Simulation summary

According to TM, an Ag3Au(001) slab [Cmcm] (4.7 Å film) has a DOS within ~0.2 eV of EF of 0.283 states/eV per atom.
According to HSE06, the (100) surface of Au3Sn4 [C2/m] (11.3 Å film) has a DOS within ~0.2 eV of EF of 0.331 states/eV per atom.
According to PBEsol, Nb2ScB4 [Immm] has a DOS within ~0.2 eV of EF of 0.237 states/eV per atom.
According to HSE06, a ScYSe2(11-20) slab [R3m] (3.8 Å film) has a DOS within ~0.2 eV of EF of 0.518 states/eV per atom.
At the MGGAC level, MnTa4 [I4/m] shows a DOS within ~0.2 eV of EF of 0.741 states/eV per atom.
At the HSE06 level, a CuPtFe(110) slab [Imm2] (8.6 Å film) shows a DOS within ~0.2 eV of EF of 0.302 states/eV per atom, a spin polarization near the Fermi level of -19.50 % and a maximum spin magnetic moment on a single atom of 3.537 μ_B.
According to r2SCAN+SOC, Ca5Zn4Ga [P4/mmm] has a DOS within ~0.2 eV of EF of 0.593 states/eV per atom.
According to r2SCAN, the (101) surface of RhNi2Al3 [P4/mmm] (13.8 Å film) has a DOS within ~0.2 eV of EF of 0.425 states/eV per atom.
According to BEEF-vdW, a SnIrSc(10-10) slab [P-62m] (13.0 Å film) has a DOS within ~0.2 eV of EF of 0.622 states/eV per atom.
At the TM level, a Ni3Ta2(100) slab [P4/nmm] (9.4 Å film) shows a DOS within ~0.2 eV of EF of 0.856 states/eV per atom.
At the r2SCAN level, a GaMn4C2As(11-20) slab [P-6m2] (4.4 Å film) shows a DOS within ~0.2 eV of EF of 0.355 states/eV per atom, a spin polarization near the Fermi level of 9.16 % and a maximum spin magnetic moment on a single atom of 3.017 μ_B.
At the BEEF-vdW level, an AgRh2Sc3(110) slab [P4/mmm] (6.8 Å film) shows a DOS within ~0.2 eV of EF of 0.717 states/eV per atom.
According to vdW-DF-C09, the (010) surface of Ta2W4Mo [Cm] (6.7 Å film) has a DOS within ~0.2 eV of EF of 1.003 states/eV per atom.
According to r2SCAN+SOC, an AlIn2Zr3(110) slab [P4/mmm] (8.7 Å film) has a DOS within ~0.2 eV of EF of 0.938 states/eV per atom.
According to v2-sregTM, a thin film exposing the (11-20) face of Zn4RhIrSi2 (about 8 Å thick) has a DOS within ~0.2 eV of EF of 0.303 states/eV per atom.
At the optB86b-vdW level, the (11-20) surface of SrPdSb [P-6m2] (11.3 Å film) shows a DOS within ~0.2 eV of EF of 0.635 states/eV per atom.